{"compound": "SiO2 on Si0.75Ge0.25(001) strained to Si", "system": "Si dangling bond (backed by two Si and one Ge, a model of the Pb1 centre) near the interface, 1.0 Å into the Si0.75Ge0.25 from interface 1, total charge 0, reaction: Si-H + HF → Si-F + H2", "method": "RPBE", "remark": "one path at one site in one model; not checked against measurements", "E(TS) w.r.t. isolated passivated site (q = 0) + gas-phase HF [eV]": 1.82, "total-energy change from separated reactants to separated products [eV]": -0.58}